- WVN2 (P3m1): mBEEF N(E) within ~0.4 eV of EF 0.424 states/eV per atom
- In5Pt (I4/mcm), neutral vacancy on the Pt sublattice (VPt), 24 atoms per supercell: r²SCAN N(E) within ~0.4 eV of EF 0.323 states/eV per atom